formula	case	functional	remark	C_Q(¹⁷O) [MHz]
a-InGaZnO₄ obtained at a quenching rate of 3 K ps⁻¹	O atom (bonded to 1 Ga and 3 Zn; 3.31 Å from the defect) at an O vacancy holding one H (charge -1; as H on metal; the missing O was bonded to 2 Ga and 1 Zn; nearest metals Zn at 1.4 Å, Ga at 1.4 Å, Ga at 2.0 Å, Zn at 3.4 Å and Zn at 3.7 Å)	HSE06 on r2SCAN geometries	such values missed their lab check; a learned potential made the glass; it may ionize in a larger cell; metals trap two of the electrons, and in HSE06 such forms are almost never as stable as charge +1	-2.86